DFT results

Crystal & System & Method & Spin-up minus spin-down electron count in the atom's Voronoi cell [electrons] \\
\hline
monoclinic HfO$_2$ & defect pair of substitutional Lu on the Hf site and substitutional Ta on the Hf site, charge +1, spin 1/2, about C1 symmetry, nucleus: Ta with 7 O at 1.91 to 2.21 Å, part of the defect, 3.71 Å from the atom with the most spin & PBEsol on HSE06 geometries & -0.002 \\